First-principles data

1. Sn4GeSeTe4 (space group Cm), Sb incorporated on the Sn sublattice (site 4 of 4), site fraction 1/12: r²SCAN (remark: doubtful: the k-points may have missed a band edge, or a crossing of bands) calculated widest gap near the Fermi level 0.444 eV
2. CsKPtCl3Br3 (space group R3m), Na incorporated on the K sublattice, site fraction 1/4: HSE06@PBE calculated widest gap near the Fermi level 2.693 eV, calculated gap between filled and empty levels 2.693 eV
3. Cd5BeS3Se3 (space group P3m1), P incorporated on the S sublattice (site 1 of 3), site fraction 1/12: LDA (remark: doubtful) calculated widest gap near the Fermi level 0.476 eV
4. Te6O11Br2 (space group Cmcm), Al incorporated on the Te sublattice (3-fold site), site fraction 1/12: HSEsol calculated widest gap near the Fermi level 3.200 eV, calculated gap between filled and empty levels 0.365 eV, net spin moment of the cell 1 μB, largest spin moment on one atom 0.111 μB
5. Ge3Si3N8 (space group P-6): HSE06@PBE calculated widest gap near the Fermi level 4.368 eV, calculated gap between filled and empty levels 4.368 eV
6. Zn2SeTe (space group R3m), neutral Se vacancy, supercell of 28 atoms: PBEsol calculated widest gap near the Fermi level 1.100 eV, calculated gap between filled and empty levels 1.100 eV [experiment: undoped ZnSe0.5Te0.5 (alloy, F-43m): band gap 2.3 eV]
7. InGa2Al3N6 (space group Cm), neutral Al on the Ga site (site 2 of 2), supercell of 36 atoms: HSE06@PBE calculated widest gap near the Fermi level 3.270 eV, calculated gap between filled and empty levels 3.270 eV
8. GeBi2Te4 (space group R3m), neutral Ge vacancy, 28-atom cell: LDA calculated widest gap near the Fermi level 0.259 eV, calculated gap between filled and empty levels 0.000 eV [experiment: undoped GeBi2Te4 (trigonal, R-3m): band gap 0.19 eV]
9. TiSi4C5 (space group R3m), neutral Si on the Ti site, supercell of 40 atoms: GFN1-xTB (tight binding) calculated widest gap near the Fermi level 0.693 eV, calculated gap between filled and empty levels 0.693 eV
10. γ-InSe: PBE+D3 calculated widest gap near the Fermi level 0.395 eV, calculated gap between filled and empty levels 0.395 eV [experiment: band gap 1.26 eV (γ, single crystal, 300 K, direct)]
11. W2S3Te (space group P3m1), neutral Cu at an interstitial site, supercell of 24 atoms: PBE0 (remark: doubtful: the moment doesn't fit the electron count, so bands are partly filled on this k-mesh) calculated widest gap near the Fermi level 0.492 eV, calculated gap between filled and empty levels 0.000 eV, net spin moment of the cell 0.500 μB, largest spin moment on one atom 0.082 μB
12. InGaS2 (space group R3m), Cd incorporated on the In sublattice, site fraction 1/7: r²SCAN calculated widest gap near the Fermi level 1.105 eV, calculated gap between filled and empty levels 0.000 eV